Computed values

Within r2SCAN, orthorhombic Hf2Ir3Pt3 [Pmmm, no. 47] is found to have a 5d-projected electron count per Hf site in the occupied bands of 3.0, a DOS-weighted average of E − EF over occupied Hf 5d states of -3.73 eV, a 5d-projected electron count per Ir site in the occupied bands of 8.0, a DOS-weighted average of E − EF over occupied Ir 5d states of -3.10 eV, a 5d-projected electron count per Pt site in the occupied bands of 8.8 and a DOS-weighted average of E − EF over occupied Pt 5d states of -4.10 eV.
Within r2SCAN+rVV10, triclinic C18H17NO4 [P-1, no. 2] is found to have a 2p-projected electron count per N site in the occupied bands of 2.8 and an occupied N 2p band center relative to the valence band maximum of -6.50 eV.
tetragonal CsN3 was studied in r2SCAN, where its 5p-projected electron count per Cs site in the occupied bands equals 6.0, its occupied Cs 5p band center relative to the valence band maximum equals -7.12 eV, its 2p-projected electron count per N site in the occupied bands equals 3.3 and its occupied N 2p band center relative to the valence band maximum equals -3.80 eV.
monoclinic AgI8Np2 [C2/m, no. 12] was studied in r2SCAN+rVV10, where its 4d-projected electron count per Ag site in the occupied bands equals 9.8, its DOS-weighted average of E − EF over occupied Ag 4d states equals -3.60 eV, its 6d-projected electron count per Np site in the occupied bands equals 2.0, its 5f-projected electron count per Np site in the occupied bands equals 4.2, its DOS-weighted average of E − EF over occupied Np 5f states equals -0.50 eV and its 5p-projected electron count per I site in the occupied bands equals 5.2.
Y3Cu4Ge4 [Immm] was studied in r2SCAN, where its 4p-projected electron count per Ge site in the occupied bands equals 3.3 and its DOS-weighted average of E − EF over occupied Ge 4p states equals -2.94 eV.
InGa12Al6 [R-3m] was studied in r2SCAN, where its 4p-projected electron count per Ga site in the occupied bands equals 2.0, its DOS-weighted average of E − EF over occupied Ga 4p states equals -3.91 eV, its 3p-projected electron count per Al site in the occupied bands equals 1.9 and its DOS-weighted average of E − EF over occupied Al 3p states equals -4.57 eV.
Within r2SCAN, YPd4Ge [Pmma] is found to have a 4p-projected electron count per Ge site in the occupied bands of 2.7 and a DOS-weighted average of E − EF over occupied Ge 4p states of -4.51 eV.
Within r2SCAN+rVV10, triclinic Cl12H2Pb5 [P-1, no. 2] is found to have a 6s-projected electron count per Pb site in the occupied bands of 2.0, an occupied Pb 6s band center relative to the valence band maximum of -5.85 eV, a 6p-projected electron count per Pb site in the occupied bands of 1.2, a 1s-projected electron count per H site in the occupied bands of 0.5, an occupied H 1s band center relative to the valence band maximum of -5.57 eV and a 3p-projected electron count per Cl site in the occupied bands of 5.4.